Calculated properties

HSE06 gives orthorhombic Sn4SrBaO6 (#38) (remark: doubtful: the cell and its end members may not have kept one structure) a formation energy referenced to the Cmcm phases of BaSn2O3 and SrSn2O3 of -1.889 meV/atom.